[AM05] tetragonal Fe5CoSi2 (P-4m2, No. 115): formation enthalpy = -0.42 eV atom⁻¹